First-principles data

Sr/Hf co-substituted wurtzite AlN with cation-site fractions of 4.17% Sr and 4.17% Hf, zero pressure, one Al44Sr2Hf2N48 SQS, single-domain state by r2SCAN+rVV10 (remark: not checked against measurements) => stiffness tensor element c11 357 GPa, stiffness tensor element c12 139 GPa, stiffness tensor element c13 114 GPa, stiffness tensor element c33 329 GPa, stiffness tensor element c44 107 GPa
C (space group Fd-3m), Sn_C, 1 × 10²⁰ neutral defects per cubic centimeter by HSE06 (partly with r2SCAN force constants) + T-matrix and Boltzmann transport (remark: the same calculation in r2SCAN missed its lab check; from a small supercell, whose images affect the defect strongly) => lattice thermal conductivity suppression (1 − κL/κL,0) at 300 K 81 %, excess thermal resistivity at 300 K 1.6 m K/kW